Calculated properties

r²SCAN+rVV10 run on pseudomorphic Au on bare TiN(100) finished: lattice mismatch strain with respect to the film's own fcc (100) (positive for a film in tension) = 3.0 %
r²SCAN+rVV10 run on Rh grown pseudomorphically on Ti(0001) finished: lattice mismatch strain with respect to the film's own fcc (111) (positive for a film in tension) = 9.3 %
r²SCAN+rVV10 run on coherently strained Ir film on clean W-terminated WC(0001) finished: lattice mismatch strain with respect to the film's own fcc (111) (positive for a film in tension) = 7.2 %
r²SCAN+rVV10 run on pseudomorphic Ti on Ag(110) finished: epitaxial strain relative to fcc (110) at the same volume per atom (positive = tensile) = -0.4 %
r²SCAN+rVV10 run on Fe grown pseudomorphically on V(100) finished: biaxial misfit strain relative to the film's own bcc (100) plane (tensile positive) = 4.2 %
r²SCAN+rVV10 run on Cu grown pseudomorphically on Al(110) finished: lattice mismatch strain with respect to the film's own fcc (110) (positive for a film in tension) = 12.0 %
r²SCAN+rVV10 run on Pd grown pseudomorphically on Zr(0001) finished: lattice mismatch strain with respect to the film's own fcc (111) (positive for a film in tension) = 17.5 %
r²SCAN+rVV10 run on Ru grown pseudomorphically on Os(0001) finished: pseudomorphic strain of the layer relative to its own hexagonal close-packed (0001) plane (positive when stretched) = 1.3 %
r²SCAN+rVV10 run on Os grown pseudomorphically on Pt(111) finished: pseudomorphic strain of the layer relative to its own hexagonal close-packed (0001) plane (positive when stretched) = 1.7 %
r²SCAN+rVV10 run on Ru grown pseudomorphically on Ti(0001) finished: pseudomorphic strain of the layer relative to its own hexagonal close-packed (0001) plane (positive when stretched) = 8.6 %
r²SCAN+rVV10 run on pseudomorphic Zn on single-layer MoS2 finished: pseudomorphic strain of the layer relative to its own hexagonal close-packed (0001) plane (positive when stretched) = 22.3 %, epitaxial strain relative to fcc (111) at the same volume per atom (positive = tensile) = 16.6 %
r²SCAN+rVV10 run on Pd grown pseudomorphically on Ag(110) finished: lattice mismatch strain with respect to the film's own fcc (110) (positive for a film in tension) = 4.8 %
r²SCAN+rVV10 run on Zn grown pseudomorphically on Mo(100) finished: lattice mismatch strain of the film against bcc (100) at the same volume per atom (positive if the film is stretched) = 3.0 %
r²SCAN+rVV10 run on epitaxial Hf film lattice-matched in plane to the bare ZrN(100) substrate finished: epitaxial strain relative to fcc (100) at the same volume per atom (positive = tensile) = 2.8 %
r²SCAN+rVV10 run on Al grown pseudomorphically on Ir(100) finished: lattice mismatch strain with respect to the film's own fcc (100) (positive for a film in tension) = -3.9 %
r²SCAN+rVV10 run on pseudomorphic Ni on Ag(100) finished: lattice mismatch strain with respect to the film's own fcc (100) (positive for a film in tension) = 17.6 %, lattice mismatch strain of the film against bcc (100) at the same volume per atom (positive if the film is stretched) = 4.8 %
r²SCAN+rVV10 run on coherently strained Re film on clean W-terminated WC(0001) finished: pseudomorphic strain of the layer relative to its own hexagonal close-packed (0001) plane (positive when stretched) = 5.7 %
r²SCAN+rVV10 run on pseudomorphic Fe on Ta(110) finished: biaxial misfit strain relative to the film's own bcc (110) plane (tensile positive) = 15.4 %
r²SCAN+rVV10 run on epitaxial V film lattice-matched in plane to the bare ZrN(100) substrate finished: biaxial misfit strain relative to the film's own bcc (100) plane (tensile positive) = 8.8 %
r²SCAN+rVV10 run on pseudomorphic Fe on bare TiN(100) finished: biaxial misfit strain relative to the film's own bcc (100) plane (tensile positive) = 4.6 %
r²SCAN+rVV10 run on Pb grown pseudomorphically on W(100) finished: lattice mismatch strain with respect to the film's own fcc (100) (positive for a film in tension) = -9.7 %
r²SCAN+rVV10 run on epitaxial Zn film lattice-matched in plane to the bare ZrN(100) substrate finished: lattice mismatch strain of the film against bcc (100) at the same volume per atom (positive if the film is stretched) = 6.0 %
r²SCAN+rVV10 run on pseudomorphic Re on Al(110) finished: epitaxial strain relative to fcc (110) at the same volume per atom (positive = tensile) = 2.8 %
r²SCAN+rVV10 run on pseudomorphic Ni on W(100) finished: lattice mismatch strain with respect to the film's own fcc (100) (positive for a film in tension) = 29.0 %, lattice mismatch strain of the film against bcc (100) at the same volume per atom (positive if the film is stretched) = 14.9 %
r²SCAN+rVV10 run on Pd grown pseudomorphically on Al(110) finished: lattice mismatch strain with respect to the film's own fcc (110) (positive for a film in tension) = 2.5 %
r²SCAN+rVV10 run on Au grown pseudomorphically on Os(0001) finished: lattice mismatch strain with respect to the film's own fcc (111) (positive for a film in tension) = -5.8 %
r²SCAN+rVV10 run on epitaxial W film lattice-matched in plane to the bare TaC(100) substrate finished: biaxial misfit strain relative to the film's own bcc (100) plane (tensile positive) = -0.4 %
r²SCAN+rVV10 run on Pd grown pseudomorphically on Ir(111) finished: lattice mismatch strain with respect to the film's own fcc (111) (positive for a film in tension) = -1.5 %